DFT results

formula	case	method	remark	result
two-layer GaSe in parallel orientation (lower layer AbbA, upper layer BccB)	ε_xx = ε_yy = -4%, atomic planes listed from the bottom, A/B/C for anions and a/b/c for cations	HSE06-D3(BJ) on r2SCAN+rVV10 geometries	not checked against measurements	change in electrostatic potential from the bottom vacuum to the top vacuum -14.2 mV
unpassivated (10-10) face of wurtzite ZnO	ordered monolayer of the carboxylic acid C19H38O2 (R-COOH → RCOO* + H*, R = octadecyl, H* on a surface anion), 3.98 molecules per square nanometre, with 2 in the computational cell	rev-vdW-DF2	this kind of calculation missed its lab check; such tilts were far too large	mean tilt angle θ of the tails relative to the surface normal 46.5 °
Si–N bond-breaking reaction between HF2⁻ and a cluster mimicking silicon nitride (SiF3-NHSiH3) under aqueous conditions	explicit solvation by 2 further H2O, 1 mol dm⁻³ etchant, by an associative mechanism	ωB97M-V/SMD//B3LYP-D4	this method missed its lab check	G(product complex) − G(separated reactants) at 25 °C -73.4 kJ/mol
(101)-oriented alpha-cristobalite SiO2 with 4.9 Q3 Si-OH surface sites per nm²	band of the O-H stretch of hydrogen-bonded OH bonded to In and Si (one mode per cell) at the reacting site after the step In-O-H* + HfCl4 → In-O-HfCl3* + HCl (earlier: InMe3 binds at O-H and loses Me as CH4, then H2O replaces the grafted group's Me with OH, releasing CH4 (twice)), cell area 1.6 nm²	DFT (PBEsol)	not checked against measurements; another conformer than in r2SCAN+rVV10; the product may have lower forms	IR intensity per cell with the field normal to the surface 200 km/mol
In-Ga-O in the amorphous phase (In:Ga at. ratio 1:1)	Ga atom (bonded to 5 O; 3.61 Å from the defect) at an O vacancy holding one H (charge -1; as H on metal; the missing O was bonded to 2 In and 2 Ga; nearest metals Ga at 1.9 Å, In at 2.1 Å, In at 2.2 Å, Ga at 2.3 Å and Ga at 3.6 Å)	LAK on r2SCAN geometries	such values missed their lab check; a learned potential made the glass; metals trap two of the electrons, and in HSE06 such forms are almost never as stable as charge +1	C_Q (e²qQ/h) of ⁷¹Ga 18.3 MHz
CH2 adsorbed on Rh(111) precovered with 1.9 (Cp) per nm²	1.57 nm² cell	RPBE//rev-vdW-DF2	the same calculation in rev-vdW-DF2 missed its lab check on clean surfaces	formation energy (reference species: CH4(g), H2(g)) 1.31 eV
aqueous oxidation of the Ge-H bond of GeH2(GeH3)-H (a cluster model of germanium) by H2O2 with F⁻	1 mol dm⁻³ preassociated etchant, 3 further water molecules treated explicitly, oxidation in one elementary step	ωB97M-V/C-PCM//B3LYP-D4	this method missed its lab check; the change with temperature is unreliable; B3LYP-D4 and ωB97M-V disagree, so the saddle may be misplaced; probably too high, as this functional overestimates saddles with a long O-O bond; ωB97M-V's barriers for Ge and SiGe are far above those from measured etch rates	log10 of the per-bond transition state theory rate in s⁻¹ at 80 °C with 1 M preformed etchant complex -14.6
[Co(C3H4N2)3(H2O)3]²⁺(aq)	octahedral, quartet, ligand bound by 3 ring N, protonated at ring N ×3; ligand, in any protonation state: imidazole	ωB97M-V/SMD//B3LYP-D4 with no outer waters	-	q_IAO(Co) 1.39 e; mean intrinsic atomic orbital charge per imidazole ligand 0.13 e; average IAO charge per water ligand 0.08 e; highest IAO charge on any H atom 0.426 e; integrated spin density on Co 2.77